First-principles data

crystal	space group	theory	result
InGa3TeSe3	P3m1	r²SCAN+D4	me* 0.12 m_e
RbV2O5	Pmmn	MACE-MPA-0 (machine-learned potential)	arithmetic mean of the Voigt and Reuss shear moduli 20.03 GPa; VRH Young's modulus 51.65 GPa; νH 0.289; polycrystalline longitudinal sound velocity 4.544 km s⁻¹; vt (polycrystal) 2.474 km s⁻¹; θD^el 319.8 K